With r2SCAN+U, we obtain for MnBa$_{2}$B$_{6}$O$_{12}$ (space group R$\bar{3}$, No. 148) a mean Mn spin moment together with the spin it induces in its surroundings of 5 μ_B. Calculations on AlMg$_{2}$Si (space group P2$_{1}$/m, No. 11) with r2SCAN meta-GGA yield a 3p orbital population per Al atom (occupied states) of 2.7, a normalized first moment of the occupied Al 3p projected density of states about E$_{F}$ of -3.57 eV, a 3p orbital population per Si atom (occupied states) of 3.9 and a normalized first moment of the occupied Si 3p projected density of states about E$_{F}$ of -3.16 eV. With r2SCAN meta-GGA, we obtain for ordered LaZn$_{2}$In$_{0.5}$Ga$_{1.5}$ (space group P$\bar{4}$m2, No. 115) a La 5d projected DOS at the Fermi level (states/eV per La atom) of 0.51, a La 4f projected DOS at the Fermi level (states/eV per La atom) of 0.086, a Zn 3d projected DOS at the Fermi level (states/eV per Zn atom) of 0.011, an In 5s projected DOS at the Fermi level (states/eV per In atom) of 0.038, an In 5p projected DOS at the Fermi level (states/eV per In atom) of 0.25 and a Ga 4s projected DOS at the Fermi level (states/eV per Ga atom) of 0.027. Calculations on Pd$_{2}$Ca$_{4}$Sr (space group P2$_{1}$/m, No. 11) with r2SCAN meta-GGA yield a Sr-site V$_{zz}$ of 3.04 ×10²¹ V/m², a strontium electric field gradient (EFG) asymmetry parameter of 0.73, a magnitude of the Sr quadrupole coupling constant of 22.4 MHz and a Sr NQR frequency ν$_{NQR}$ (highest line) of 3.57 MHz. With r2SCAN meta-GGA, we obtain for In$_{2}$Ba$_{6}$P (space group P2$_{1}$/c, No. 14) a net magnetic moment μ of 0.00 μB per atom. Calculations on Sc2MgH2 (space group I4/mmm) with r2SCAN meta-GGA yield a bandwidth of hyperbolic dispersion of 0.00 eV and an average interband ε₂ between 800 and 2500 nm of 17. With r2SCAN meta-GGA, we obtain for ordered SrPd$_{2}$Sn$_{1.5}$Ge$_{0.5}$ (space group P$\bar{4}$m2, No. 115) a real part ε$_{1}$ of the complex permittivity for 633 nm light of -11 and an absorptive part ε$_{2}$ of the complex permittivity for 633 nm light of 8.5. With r2SCAN meta-GGA, we obtain for Cr$_{14}$MoV (space group Cmmm, No. 65) a cell volume per atom of 13.2 A^3/atom. With r2SCAN meta-GGA, we obtain for K$_{3}$RbSb$_{2}$O$_{5}$ (space group Cm, No. 8) a 4p orbital population per Rb atom (occupied states) of 6.0, a mean energy of the filled rubidium 4p states measured from the valence band edge of -10.09 eV, a 3p orbital population per K atom (occupied states) of 6.0, a mean energy of the filled potassium 3p states measured from the valence band edge of -12.49 eV, a 5s orbital population per Sb atom (occupied states) of 1.3 and a mean energy of the filled antimony 5s states measured from the valence band edge of -6.23 eV. Calculations on InBi5 (space group Cmmm) with r2SCAN+rVV10 yield a cell volume per atom of 30.8 A^3/atom. Calculations on Cs2LiFe3F12 (space group R-3m) with r2SCAN+U yield a paramagnetic Curie–Weiss temperature of -257 K. With r2SCAN meta-GGA, we obtain for Ir$_{3}$TiLa$_{2}$P$_{4}$ (space group P$\bar{4}$m2, No. 115) a mean La Bader volume of 19.7 Å3, a mean Ti Bader volume of 10.9 Å3, a mean Ir Bader volume of 19.9 Å3 and a mean P Bader volume of 16.3 Å3. With r2SCAN meta-GGA, we obtain for RhPt4Cu4 (space group I4/mmm) a Rh 4d projected DOS at the Fermi level (states/eV per Rh atom) of 1.85, a Pt 5d projected DOS at the Fermi level (states/eV per Pt atom) of 0.93 and a Cu 3d projected DOS at the Fermi level (states/eV per Cu atom) of 0.24. With r2SCAN meta-GGA, we obtain for GdY$_{3}$P$_{4}$O$_{16}$ (space group Cm, No. 8) a Bader partial charge averaged over Gd sites of 2.28 e, a Bader partial charge averaged over Y sites of 2.35 e, a Bader partial charge averaged over P sites of 3.88 e and a Bader partial charge averaged over O sites of -1.55 e. Calculations on IrCuS$_{2}$ (space group P2$_{1}$/m, No. 11) with r2SCAN meta-GGA yield an E$_{coh}$ with spin-orbit coupling of 4.42 eV atom⁻¹. Calculations on Ga$_{3}$In$_{4}$AgBa$_{2}$ (space group P$\bar{4}$m2, No. 115) with r2SCAN meta-GGA yield a 5p orbital population per Ba atom (occupied states) of 5.9, a normalized first moment of the occupied Ba 5p projected density of states about E$_{F}$ of -13.87 eV, a 4d orbital population per Ag atom (occupied states) of 9.8, a normalized first moment of the occupied Ag 4d projected density of states about E$_{F}$ of -4.93 eV, a 5s orbital population per In atom (occupied states) of 1.2 and a normalized first moment of the occupied In 5s projected density of states about E$_{F}$ of -5.64 eV. Calculations on MgPa$_{2}$Ca$_{3}$P$_{6}$ (space group C2/m, No. 12) with r2SCAN meta-GGA yield a 6d orbital population per Pa atom (occupied states) of 3.0, a 5f orbital population per Pa atom (occupied states) of 1.6, a mean energy of the filled protactinium 5f states measured from the valence band edge of -0.62 eV, a 3p orbital population per P atom (occupied states) of 4.2 and a mean energy of the filled phosphorus 3p states measured from the valence band edge of -1.27 eV. With r2SCAN+rVV10, we obtain for C$_{28}$H$_{34}$CuN$_{4}$O$_{6}$ (space group P$\bar{1}$, No. 2) a 2p orbital population per N atom (occupied states) of 3.3, a mean energy of the filled nitrogen 2p states measured from the valence band edge of -5.33 eV, a 1s orbital population per H atom (occupied states) of 0.6, a mean energy of the filled hydrogen 1s states measured from the valence band edge of -5.35 eV, a 3d orbital population per Cu atom (occupied states) of 9.3 and a mean energy of the filled copper 3d states measured from the valence band edge of -2.04 eV. Calculations on Li3Rh3GeO8 (space group R-3m) with HSE06 hybrid DFT yield a calculated bandgap of 3.26 eV. Calculations on BiK$_{4}$H (space group Cmcm, No. 63) with r2SCAN+rVV10 yield a ΔE$_{hull}$ of 17 meV atom⁻¹, an atomisation energy per atom of 1.85 eV atom⁻¹, a calculated density of 2.94 g/cm^3 and a ΔH$_{f}$ (incl. SOC) of -0.415 eV atom⁻¹. Calculations on VSiTe$_{3}$ (space group P$\bar{1}$, No. 2) with r2SCAN+rVV10 yield a normalized first moment of the occupied Te 5p projected density of states about E$_{F}$ of -2.54 eV. Calculations on half-Heusler SnRhNb with HSE06 hybrid DFT yield a calculated bandgap of 1.31 eV. Calculations on InKSiSe$_{2}$S (space group C2/m, No. 12) with r2SCAN+rVV10 yield a calculated bandgap of 1.66 eV. Calculations on Fe2Pd9Sn (space group P4/mmm) with r2SCAN meta-GGA yield a net magnetic moment μ of 0.75 μB per atom.